Simulation summary

Task: estimate the r²SCAN result for Pt$_{5}$Pd$_{2}$Sc$_{5}$ (C2/m).
Answer: volume 17.3 Å³/atom

Q: What does r²SCAN give for the Mössbauer hyperfine parameters of 99Ru in RuY$_{2}$NaO$_{6}$ (P2$_{1}$/c)?
A: The δ(Ru) relative to metallic Ru is 0.09 mm/s, the Ru Mössbauer quadrupole coupling constant e²qQ is 0.18 mm/s, the electric field gradient V$_{zz}$ at Ru is 2.39 ×10²¹ V/m² and the EFG asymmetry parameter η at the Ru site is 0.99.

Q: What does r2SCAN+U+rVV10 shifted to the HSE06 gap give for Co$_{2}$AgK$_{3}$Cl$_{8}$ (P$\bar{3}$m1)?
A: The direct absorption onset at α = 1 μm⁻¹ is 4.34 eV, the calculated onset–gap separation (E$_{onset}$ − E$_{gap}$) is 0.38 eV, the direct absorption onset at α = 10 μm⁻¹ is 4.65 eV, the coefficient of direct absorption for 589 nm light is 0.00 per μm and the maximum theoretical PV efficiency for a 0.5-micrometer-thick absorber (direct absorption only) is 0.0 %.

Task: estimate the r2SCAN+U result for Pa$_{2}$Mn$_{3}$O$_{8}$ (C2/m).
Answer: modulus of the Mn atomic spin moment with SO coupling 4.18 Bohr magnetons

Task: estimate the r²SCAN result for Pt$_{8}$Ce$_{2}$P (Amm2).
Answer: average atomic basin volume of cerium from Bader analysis 19.1 Å3, average atomic basin volume of platinum from Bader analysis 18.9 Å3 and average atomic basin volume of phosphorus from Bader analysis 12.8 Å3

Task: estimate the r²SCAN result for RhNi$_{3}$Sc$_{2}$ (R$\bar{3}$m).
Answer: bulk modulus 164 GPa

Q: What does r²SCAN give for Mo6Fe6C (Fd-3m)?
A: The average Bader charge of Mo is 0.44 e, the average Bader charge of Fe is -0.18 e and the average Bader charge of C is -1.58 e.

Q: What does r²SCAN give for Ga$_{8}$Rh$_{4}$Sc$_{3}$ (Fm$\bar{3}$m)?
A: The imaginary part of the dielectric constant due to interband transitions at 0.5 eV is 80, the imaginary part of the dielectric constant due to interband transitions at 0.75 eV is 38, the imaginary part of the dielectric constant due to interband transitions at 1 eV is 22, the imaginary part of the dielectric constant due to interband transitions at 1.25 eV is 16, the imaginary part of the dielectric constant due to interband transitions at 1.5 eV is 18 and the imaginary part of the dielectric constant due to interband transitions at 2 eV is 15.